Formula & Case & Method & Remark & Surface energy per unit area (mean of both faces, relative to the equally strained crystal) [J m⁻²] & Energy with respect to strain-free monoclinic bulk (P21/c) [meV per cation] & Energy of the corresponding bulk at the same strain with respect to unstrained monoclinic (P21/c) bulk [meV per cation] & Absolute vacuum-level difference between the two surfaces [eV] \\
\hline
a free-standing (011) film of 8 cation layers cut from monoclinic (P21/c) HfO2 & at +3% biaxial strain, bare & HSE06 on r²SCAN+rVV10 geometries & not checked against measurements & 1.47 & 502.8 & 50.7 & 0.00 \\